DFT results

1. AlSc (#221), Pd diffusion by exchange with a vacancy, on the Sc sublattice, in a pair with one Sc vacancy: r2SCAN meta-GGA (remark: this method missed its lab check; the whole cell distorts, so it may depend on the cell's size; may not be converged with the cell's size; an upper bound) extrinsic diffusion activation energy (fixed vacancy concentration) 1.52 eV